Computed values

EAM (force field) predicts that NiPtAl<sub>14</sub> [Cmmm] has a volume per atom of 15.9 Å³ per atom.
PBE+D3(BJ) gives PbZnTe<sub>2</sub> [P6<sub>3</sub>mc] a volume per atom of 34.0 Å³ per atom.
PET-OMat-S (machine-learned potential) predicts that ordered Ge<sub>0.5</sub>SiSn<sub>0.5</sub>C [Cm] has a volume per atom of 15.4 Å³ per atom.
RPBE gives rock-salt GeC [Fm-3m] a volume per atom of 10.6 Å³ per atom.